Calculated properties

HfNb2Ni6Ga3 (space group Immm) by PBEsol => electronic density of states near the Fermi level (within about 0.4 eV) 0.673 states/eV per atom, maximum phonon frequency at Γ (simulation cell) 230.9 cm⁻¹
YZn2Ga2 (space group Fmmm) by PBEsol => electronic density of states near the Fermi level (within about 0.4 eV) 0.254 states/eV per atom
Ta10MoW (space group C2/m), -1.5% (001) biaxial strain by HSE06 => electronic density of states near the Fermi level (within about 0.4 eV) 0.891 states/eV per atom, strain energy 6.858 meV atom⁻¹, mean in-plane stress σ∥ (positive = tensile) -4.312 GPa
YRu2P2 (space group Fmmm) by r²SCAN-L => electronic density of states near the Fermi level (within about 0.4 eV) 0.384 states/eV per atom
BaCaGa (space group P-1) by PBEsol => electronic density of states near the Fermi level (within about 0.4 eV) 0.763 states/eV per atom
Ta5MoN6 (space group P-62m) by optB88-vdW => electronic density of states near the Fermi level (within about 0.4 eV) 0.258 states/eV per atom
CoPt3 (space group Pm-3m) by PBEsol => electronic density of states near the Fermi level (within about 0.4 eV) 1.317 states/eV per atom, spin polarization around the Fermi energy -44.14 %, maximum site-projected spin moment 1.919 Bohr magnetons [expt.: ordered moment 1.64 μB (Cu3Au type, for Co, atomically ordered)]
CuAgB2Se4 (space group P-1) by r²SCAN+SOC => electronic density of states near the Fermi level (within about 0.4 eV) 0.187 states/eV per atom